Simulation summary

O vacancy in the vicinity of the a-SiO2/a-Hf0.5Zr0.5O2 interface, 3.1 Å into the amorphous SiO2 from interface 1, at a site bonded to 2 Si, Fermi level at the VBM of amorphous Hf0.5Zr0.5O2, against O2 molecules / HISS (remark: one site in one model; a nearby site is lower; a lower state of another sort isn't counted; not checked against measurements) / formation energy (charge +1) 3.59 eV
the reaction Ir(CH2CHCH2)3(g) + Al(CH3)3(g) → IrAl(s) + 6 C2H4(g) / optB88-vdW//rev-vdW-DF2 (remark: this method missed its lab check, putting depositions too far uphill) / electronic reaction energy -0.52 eV / reaction free energy with each gas at 1 bar (200 °C) -3.42 eV / reaction free energy with each gas at 1 bar (300 °C) -3.99 eV / reaction free energy with each gas at 1 bar (400 °C) -4.55 eV
initially bare Cu(111), after adding 9.1 Cl per nm², one impact of a neutral 25 eV Ar atom, incident along the normal, aimed at a point 0.1 Å from the middle of the widest gap between the top atoms, on a line that passes 0.09 Å from Cu 0.5 Å below the top and 1.39 Å from Cu 2.5 Å below the top, slab at 0 K, at the moment of the greatest force on the projectile / r2SCAN molecular dynamics (remark: one trajectory, not a mean) / force on the projectile 69.5 eV/Å / distance from the projectile to the nearest Cu atom 1.38 Å / depth of the projectile (below the host's highest atom, negative above it) -0.75 Å / kinetic energy of the projectile 1.88 eV
amorphous Ga-Zn-O with Ga:Zn = 1:1, Ga atom (bonded to 5 O at 1.91 to 2.01 Å), defect-free, quenched sample 2 / HSE06 on r2SCAN geometries (remark: such values missed their lab check; a learned potential made the glass) / quadrupole coupling C_Q of ⁷¹Ga -21.3 MHz
clean (0001) facet of Ru, reaction [C6H6N]* + Hf(MeCp)2Me(OMe) → Me* + [C6H6N]Hf(MeCp)2(OMe)* (Hf(MeCp)2Me(OMe) = methoxo(methyl)bis(methylcyclopentadienyl)hafnium) at a full inhibitor layer of aniline (bound by aniline → C6H6N* + ½ H2; 1.9 per nm²), 1.57 nm² cell, gas at 10 Pa / transition-state theory on r2SCAN+rVV10 (remark: not checked against measurements; the product can fall back, so it assumes a further step that takes 1 s; with estimated vibrations) / log10 of the net rate per site in s⁻¹, ignoring competing reactions (150 °C) 2.5 / log10 of the net rate per site in s⁻¹, ignoring competing reactions (250 °C) -0.5 / log10 of the net rate per site in s⁻¹, ignoring competing reactions (350 °C) -3.2
α-quartz GeO2 in P3_121, interstitial tantalum / r²SCAN (remark: the guest may have taken a host atom's site) / distance from the Ta atom to its nearest neighbour, O (charge +4) 1.85 Å / distance from the Ta atom to its nearest neighbour, O (charge +3) 1.80 Å / distance from the Ta atom to its nearest neighbour, O (charge +1) 1.81 Å
Pca2₁ HfO2 with 9.38% Ni on cation sites, compensated by vacancies on 4.69% of O sites, stress-free, one quasi-random Hf29Ni3O61 cell, single domain, axis 1 the long one and 3 along the polarization as counted from fluorite / r2SCAN+rVV10 (remark: not checked against measurements) / piezoelectric constant e33 -1.01 C/m² / piezoelectric constant e31 -0.50 C/m² / piezoelectric constant e32 -0.87 C/m² / piezoelectric constant e15 0.04 C/m² / piezoelectric constant e24 0.83 C/m²
thermal ALD of Ir on Ir(111) from IrH(CO)4, then CH3OH, doses: 10 Pa for 2 s then 100 Pa for 10 s, with 5 s purges / a mean-field microkinetic model on rev-vdW-DF2 (worse than guessing on published processes) (remark: this model missed its lab check; the model has no sink for the precursor's carbon, so any that stays limits growth; unlimited, CVD-like growth from an endless supply of gas, with solid C favoured) / net Ir growth per cycle (100 °C) 4.5 atoms/nm² / net Ir growth per cycle (200 °C) 1800 atoms/nm² / net Ir growth per cycle (300 °C) 110000 atoms/nm² / net Ir growth per cycle (400 °C) 120000 atoms/nm²
an extra Ir atom in amorphous SiO2, charge -1, mean over cells' lowest sites / r²SCAN (remark: a learned potential made the glass) / Bader charge of Ir -0.71 e / net spin moment 0 μB
gaseous AlI, name: aluminium monoiodide / ωB97M-V//ωB97X-D3(BJ) / change in the cation's energy on relaxing from the neutral's geometry -0.02 eV / change in the anion's energy on relaxing from the neutral's geometry -0.17 eV
bare Ge(100), with buckled dimers (p(2×2)), surface Ge atom (bonded to 3 Ge, and to Mo of the adsorbate; 0.5 Å below the adsorbate-free surface's top heavy atom) beside the adsorbed product of the step MoO2Cl2 → MoO2Cl* + Cl*, coverage 0.78 per nm² / HSE06 ΔSCF on r2SCAN+rVV10 geometries (remark: its lab check passed, but had no case like this; a 3p hole stands in for the 3d one; the product may have lower forms) / core-level Ge 3d5/2 binding energy (from the vacuum level of the adsorbate-free surface, calibrated to one measured line) 33.94 eV / core-level Ge 3d5/2 binding-energy shift (relative to the substrate's own line) 0.12 eV
wet-etch step in which aqueous HF2⁻ breaks the Ga-O bond of the Ga2O3 cluster model GaF2(H2O)-OGa(OH)2(H2O), 3 further explicit waters, etchant at 1 mol/L, a path on which the metal first binds the new group / ωB97M-V/C-PCM//B3LYP-D4 (remark: this method missed its lab check; the change with temperature is unreliable; the metal has fewer neighbors than in many solids, so may react far more easily than its film; the metal may hold too few waters; ωB97M-V's barriers on metals are below measured ones; forms with a further bridge, which can be much lower, were left out) / log10 of the Eyring rate per bond in s⁻¹ (80 °C, 1 mol/L of etchant) 8.0
Ta substituting for Al at the (101)[010] symmetric tilt grain boundary in θ-CuAl2, substituting on the most open Al site, one solute atom per 0.92 nm² / r²SCAN (remark: not checked against measurements; a lower structure of the clean boundary exists) / segregation energy from a substitutional site in bulk CuAl2 (negative if bound) 0.18 eV
(101) face of alpha-cristobalite SiO2 carrying 4.9 hydroxyls per square nanometre as single silanols, Cl atom (in Cl3HfMgO; bonded to Hf) of the adsorbed product of the step Mg-O-H* + HfCl4 → Mg-O-HfCl3* + HCl (earlier: MgCp2 binds at O-H and loses Cp as CpH, then H2O replaces the grafted group's Cp with OH, releasing CpH), coverage 0.61 per nm² / r2SCAN ΔSCF on r2SCAN+rVV10 geometries (remark: its lab check passed, but had no case like this; the product may have lower forms) / core-level Cl 2p3/2 binding energy (from the vacuum level of the adsorbate-free surface, calibrated to one measured line) 204.87 eV
an adatom of Mo on free-standing monolayer MoS2 (2H) under 2% biaxial tension / r2SCAN+rVV10 (remark: the same atoms are lower as another defect; not checked against measurements) / formation energy when neutral (from bcc Mo) 4.55 eV / formation energy when neutral (Mo-rich) 4.55 eV / formation energy when neutral (S-rich) 7.29 eV
SrNi3Ge2 in P6_3/mmc / r2SCAN+SOC + Boltzmann transport (remark: the same calculation in r2SCAN missed its lab check) / phonon-limited resistivity at 673 K (along a) 21.2 μΩ cm / phonon-limited resistivity at 673 K (along c) 498 μΩ cm / phonon-limited resistivity at 673 K (averaged over directions) 31.1 μΩ cm